Calculated properties

amorphous 2:3:1 indium-gallium-zinc oxide, Ga atom (bonded to 4 O; 3.32 Å from the defect) at interstitial H (charge +1; as a hydroxyl; nearest metals Ga at 2.5 Å, Zn at 2.6 Å, Zn at 2.8 Å, In at 2.9 Å and In at 2.9 Å) by r²SCAN (remark: not checked against measurements; a learned potential made the glass; without the cell's charged background, about 0.2 eV higher per unit of positive charge; with the core hole its sign may differ) → initial-state contribution to the Ga 1s binding energy shift from the average over Ga atoms in the defect-free film -0.26 eV, Ga 1s binding energy shift in the initial-state approximation, relative to the same atom without the defect -0.06 eV
GaP, Sb dopant on a Ga site, total magnetization (μB): 0 for q = +2, 1 for q = +1 by HSE06 + one-dimensional multiphonon theory (remark: from an extrapolated curve; other routes probably dominate; such values missed their lab check badly, and real capture can be far faster) → direct NMP electron capture cross section, 300 K, charge state +2 1.7e-23 cm², direct NMP electron capture cross section, 450 K, charge state +2 5.6e-22 cm², electron trapping coefficient at 300 K via direct multiphonon emission, trap charge state +2 prior to capture 3.1e-16 cm³/s, thermal activation energy of σ_n near 300 K, electron capture at q = +2 0.21 eV
a single Ag adatom on Ta(100) by transition-state theory on PBEsol with r2SCAN+rVV10's prefactor (remark: the same calculation in r2SCAN+rVV10 missed its lab check on barriers) → single-path hopping rate in the most favourable direction at 25 °C 740 s⁻¹, single-path hopping rate in the most favourable direction at 100 °C 57000 s⁻¹, single-path hopping rate in the most favourable direction at 250 °C 8e+06 s⁻¹, single-path hopping rate in the most favourable direction at 400 °C 1.2e+08 s⁻¹
gas-phase silylation of the tantalum complex Ta((CH3)3CN)(N(CH3)2)3 by SiHCl3 (products Ta((CH3)3CN)(N(CH3)2)2(SiCl3) + HN(CH3)2) by PW6B95-D3(BJ)//ωB97X-D3(BJ) (remark: not checked against measurements) → 298 K reaction enthalpy 38.1 kJ mol⁻¹
an adlayer of CH3C on Al-terminated NiAl(100), 1.0 nm² cell by RPBE//rev-vdW-DF2 (remark: not checked against measurements; a forced packing, past saturation) → mean formation energy per adsorbate at 12.1 per nm², against CH4(g) and H2(g) 4.25 eV
As vacancy near the As-terminated GaAs(001)/Al2O3 interface, 6.5 Å into the GaAs from interface 1, the upper As-terminated (001) face of GaAs against Al2O3, at a site bonded to 4 Ga by r²SCAN (remark: one site in one model; a metastable level in HSE06; not converged with the cell's size; the same calculation in HSE06 missed its lab check) → 0/-1 trap level above the GaAs valence band edge 0.40 eV
ordered Hf0.5Zr0.5O2 (space group P2_1, monoclinic), Rh dopant on a Zr site, atomically ordered alloy by HSE (remark: less sure for a partly filled d or f shell; an unsure finite-size correction; the host's gap may be too narrow) → (3-/5-) level relative to the valence band maximum 4.89 eV, (3-/5-) level's depth below the conduction band minimum 0.85 eV
H2(ads) → 2 H(ads) on Si-terminated NiSi2(111), Cl precoverage 7.8 nm⁻², simulation cell of 1.15 nm² in the surface plane by r2SCAN+rVV10//rev-vdW-DF2 (remark: the same calculation in rev-vdW-DF2 missed its lab check on clean surfaces' barriers; a stray imaginary mode, so a lower structure may lie near; DFT didn't follow the whole path) → activation energy from the adsorbed reactant 1.09 eV, E_a of the reverse step, with the products adsorbed apart as the reference 0.88 eV, E_TS relative to the gas-phase reactant 1.05 eV